First-principles data

RPBE run on a single Cu adatom on Cu(111) with Bi in a quarter of its top layer (remark: not checked against measurements; the added element's arrangement is assumed) finished: Ea for hopping along the fast-diffusion direction = 0.349 eV, Ea (exchange mechanism, adatom with surface atom) = 0.605 eV
r²SCAN+rVV10 run on single Ru adatom on the Mo(110) surface alloy with 25 at.% In in the outermost layer (remark: not checked against measurements; the added element's arrangement is assumed) finished: Ea for hopping along the fast-diffusion direction = 1.556 eV, Ea (exchange mechanism, adatom with surface atom) = 1.909 eV
PBEsol run on single Co adatom on the Ru(0001) surface alloy with 25 at.% Ni in the outermost layer (remark: not checked against measurements; the added element's arrangement is assumed) finished: Ea for hopping along the fast-diffusion direction = 0.508 eV
PBEsol run on lone Ru ad-atom on W(110) (remark: the same calculation in r2SCAN+rVV10 missed its lab check on barriers) finished: Ea for hopping along the fast-diffusion direction = 0.876 eV
r²SCAN+rVV10 run on a single Cu adatom on Ta(110) with Ag in a quarter of its top layer (remark: not checked against measurements; the added element's arrangement is assumed) finished: Ea for hopping along the fast-diffusion direction = 0.590 eV, Ea (exchange mechanism, adatom with surface atom) = 0.827 eV
PBEsol run on single iridium adatom on iridium (111) with ruthenium on a quarter of the top-layer lattice sites (remark: not checked against measurements; the added element's arrangement is assumed) finished: Ea for hopping along the fast-diffusion direction = 0.478 eV
r²SCAN+rVV10 run on lone W ad-atom on Rh(111) (remark: this method missed its lab check on barriers; the slab's magnetism may be an artefact) finished: Ea for hopping along the fast-diffusion direction = 0.463 eV